DFT results

Calculations on the abstraction reaction VCl4 + H → VCl3 + HCl in the gas phase with ωB97X-D3(BJ) yield a r(H–Cl) for the bond formed in the second product of 1.28 Å and a BO_Mayer(H–Cl) of the new bond in product 2 of 0.99.
With ωB97X-D3(BJ), we obtain for the transition state of the gas-phase reaction HfCpCl3 + Si(OH)(CH3)(OSiH3)2 → Hf(OSi(CH3)(OSiH3)2)CpCl2 + HCl (singlet path; second reactant: a molecular model of a silanol beside a methyl; surface modeled: a low-k organosilicate) a length of the forming H–Cl bond of 1.39 Å and a MBO of the forming H–Cl bond of 0.72.
Calculations on the gas-phase reaction CH3CH2SH + SiCl(OSiH3)3 → HCl + Si(OSiH3)3(SCH2CH3) (second reactant: a molecular model of a chloride; surface modeled: silica) with ωB97X-D3(BJ) yield a H–Cl internuclear separation for the new bond in the first-listed product of 1.28 Å, a H–Cl Mayer bond order in the first product (new bond) of 0.99, a r(Si–S) for the bond formed in the second product of 2.11 Å, a BO_Mayer(Si–S) of the new bond in product 2 of 1.16 and a q_Hirshfeld(Si) at the reaction site in the second product of 0.52 e.
Calculations on the transition structure for the gas-phase addition of HCl to the NHSiH2NHSiH2 ring to form NH2SiH2NHSiH2Cl (singlet path; second reactant: a molecular model of a silazane ring of two Si; surface modeled: silicon nitride) with ωB97X-D3(BJ) yield a r_H–Cl (breaking bond) of 2.03 Å, a Mayer bond order of the scissile hydrogen–chlorine bond of 0.21, a r_Si–N (breaking bond) of 1.85 Å, a Mayer bond order of the scissile silicon–nitrogen bond of 0.83, a length of the forming H–N bond of 1.05 Å and a MBO of the forming H–N bond of 0.80.
Calculations on the transition state for the gas-phase protolysis reaction TiCl4 + N2H4 → Ti(NH2NH)Cl3 + HCl (singlet reaction channel) with ωB97X-D3(BJ) yield a length of the forming H–Cl bond of 1.75 Å and a MBO of the forming H–Cl bond of 0.40.
Calculations on the entrance-channel complex of the gas-phase RhCl(PF3)2 + HCOOH → Rh(HCOO)(PF3)2 + HCl protolysis (total electron spin 0) with ωB97X-D3(BJ) yield a d(H–Cl) for the bond formed by the reaction of 1.94 Å and a bond order (Mayer) of the H–Cl bond formed on going from reactants to products of 0.20.
Calculations on the transition state for the gas-phase protolysis reaction ScCl3 + N2H4 → Sc(NH2NH)Cl2 + HCl (singlet reaction channel) with ωB97X-D3(BJ) yield a length of the forming H–Cl bond of 1.31 Å and a MBO of the forming H–Cl bond of 0.88.
Calculations on the transition state for the gas-phase protolysis reaction HfCl4 + HI → HfCl3I + HCl (singlet reaction channel) with ωB97X-D3(BJ) yield a length of the forming H–Cl bond of 1.58 Å and a MBO of the forming H–Cl bond of 0.41.
With ωB97X-D3(BJ), we obtain for the reactant-complex minimum on the gas-phase potential energy surface for the protolysis ScCl3 + CH3CH(CH3)OH → Sc(CH3CH(CH3)O)Cl2 + HCl (total electron spin 0) a d(H–Cl) for the bond formed by the reaction of 2.97 Å and a bond order (Mayer) of the H–Cl bond formed on going from reactants to products of 0.00.
Calculations on the entrance-channel complex of the gas-phase InCl3 + N2H4 → In(NH2NH)Cl2 + HCl protolysis (total electron spin 0) with ωB97X-D3(BJ) yield a d(H–Cl) for the bond formed by the reaction of 2.56 Å and a bond order (Mayer) of the H–Cl bond formed on going from reactants to products of 0.05.
With ωB97X-D3(BJ), we obtain for the transition state for the gas-phase protolysis reaction SnCl4 + CH3OH → Sn(CH3O)Cl3 + HCl (singlet reaction channel) a length of the forming H–Cl bond of 1.44 Å and a MBO of the forming H–Cl bond of 0.67.
Calculations on the gas-phase reaction HfCp2Cl2 + cyclo[NHSiH2NHSiH2] → Hf(cyclo[NSiH2NHSiH2])Cp2Cl + HCl (second reactant: a molecular model of a silazane ring of two Si; surface modeled: silicon nitride) with ωB97X-D3(BJ) yield a r(H–Cl) for the bond formed in the second product of 1.28 Å and a BO_Mayer(H–Cl) of the new bond in product 2 of 0.99.
With ωB97X-D3(BJ), we obtain for the reactant complex of the gas-phase reaction HCl + Si(NH2)3 → H + SiCl(NH2)3 (doublet; second reactant: a molecular model of a K centre, which is a threefold Si with an unpaired electron; surface modeled: silicon nitride) a H-Cl internuclear distance for the bond broken in going from reactants to products of 1.34 Å, a Mayer bond order (MBO) of the H–Cl bond cleaved during the reaction of 0.85, a d(Si–Cl) for the bond formed by the reaction of 3.99 Å and a bond order (Mayer) of the Si–Cl bond formed on going from reactants to products of 0.00.
With ωB97X-D3(BJ), we obtain for the initial adduct of HfCl4 with SiF(OH)(OSiH3)2 in their gas-phase reaction to form Hf(OSiF(OSiH3)2)Cl3 and HCl (singlet; second reactant: a molecular model of a silanol beside a fluoride; surface modeled: silica) a d(H–Cl) for the bond formed by the reaction of 2.62 Å and a bond order (Mayer) of the H–Cl bond formed on going from reactants to products of 0.03.
Calculations on the transition state for the gas-phase protolysis reaction MoO2Cl2 + N2H4 → MoO2(NH2NH)Cl + HCl (singlet reaction channel) with ωB97X-D3(BJ) yield a length of the forming H–Cl bond of 1.87 Å and a MBO of the forming H–Cl bond of 0.32.
Calculations on the product complex (PC) for Al(CH3)2Cl + HI → Al(CH3)2I + HCl (protolysis, gas phase) (total electron spin 0) with ωB97X-D3(BJ) yield a d(H–Cl) for the bond formed by the reaction of 1.29 Å and a bond order (Mayer) of the H–Cl bond formed on going from reactants to products of 0.92.
With ωB97X-D3(BJ), we obtain for the reactant complex (RC) of the silylation IrCl3(g) + SiH4(g) → Ir(SiH3)Cl2(g) + HCl(g) (total spin 1) a d(H–Cl) for the bond formed by the reaction of 2.63 Å and a bond order (Mayer) of the H–Cl bond formed on going from reactants to products of 0.00.
With ωB97X-D3(BJ), we obtain for the product complex (PC) for IrCl3 + HI → IrCl2I + HCl (protolysis, gas phase) (total spin 1) a d(H–Cl) for the bond formed by the reaction of 1.30 Å and a bond order (Mayer) of the H–Cl bond formed on going from reactants to products of 0.91.
With ωB97X-D3(BJ), we obtain for the transition state for the gas-phase protolysis reaction SnCl4 + HCOOH → Sn(HCOO)Cl3 + HCl (singlet reaction channel) a length of the forming H–Cl bond of 1.34 Å and a MBO of the forming H–Cl bond of 0.83.
With ωB97X-D3(BJ), we obtain for the gas-phase reaction HfCl4 + SiH(OSiH3)3 → Hf(Si(OSiH3)3)Cl3 + HCl (second reactant: a molecular model of a hydride; surface modeled: silica) a r(H–Cl) for the bond formed in the second product of 1.28 Å and a BO_Mayer(H–Cl) of the new bond in product 2 of 0.99.
Calculations on the reactant complex of the gas-phase protolysis AlCl3 + HN(CH3)2 → Al(N(CH3)2)Cl2 + HCl (singlet) with ωB97X-D3(BJ) yield a d(H–Cl) for the bond formed by the reaction of 3.23 Å and a bond order (Mayer) of the H–Cl bond formed on going from reactants to products of 0.00.
Calculations on the gas-phase addition pathway from CrO2Cl2 + HCl to CrO(OH)Cl3 with ωB97X-D3(BJ) yield a hydrogen–chlorine distance across the broken bond in the product of 2.42 Å, a Mayer bond order between the formerly bonded H and Cl atoms in the product of 0.03, a r(Cr–Cl) for the bond formed in the product of 2.27 Å, a MBO(Cr–Cl) for the new bond in the product of 0.98, a r(H–O) for the bond formed in the product of 0.97 Å and a MBO(H–O) for the new bond in the product of 0.91.